Computed values

Compound & Case & Functional & Remark & Stable charge q for E$_F$ at the VBM of orthorhombic HfO$_2$ [e] & Favoured charge state with the Fermi level at the conduction band edge of orthorhombic HfO$_2$ [e] \\
\hline
an O vacancy with added H near the interface of orthorhombic HfO2(100) on amorphous SiO2 & 0.7 Å into the orthorhombic HfO2 from interface 1 & HISS & one site in one model; shallow levels aren't counted; the passivant doesn't stay bonded at the defect; the defect moves or rebonds away from this site; its depth differs with its charge & 3 & -1 \\